{"formula": "wurtzite GaN co-doped with Ca (25% of cation sites) and Nb (12.5% of cation sites)", "case": "fully relaxed, single Ga₃₀Ca₁₂Nb₆N₄₈ SQS", "xc": "r2SCAN+rVV10", "remark": "this method missed its lab check", "optical permittivity perpendicular to c": 6.07, "optical permittivity along c": 6.06}
{"formula": "wurtzite GaN co-doped with Be (4.17% of cation sites) and Ge (4.17% of cation sites)", "case": "fully relaxed, single Ga₄₄Be₂Ge₂N₄₈ SQS", "xc": "DFT-PBEsol", "remark": "the same calculation in r2SCAN+rVV10 missed its lab check", "optical permittivity perpendicular to c": 5.82, "optical permittivity along c": 6.01}